Computed values

r2SCAN+rVV10, with independent particles predicts that Pt$_2$InBi (P-6m2) has a thin-film extinction coefficient (k) at λ = 193 nm of 1.89 and a 193 nm refractive index (RI) of the film of 1.31.
hybrid DFT (HSE06) gives hollandite KV$_4$O$_8$ an E$_f$ of -2.6 eV atom⁻¹.
GW (G₀W₀@r2SCAN) gives CaAl$_2$O$_4$ (P2$_1$/m) a calculated band gap E$_g$ of 7.8 eV.
r2SCAN+rVV10 gives CdInTeI (R3m) an E$_f$ of -0.4 eV atom⁻¹.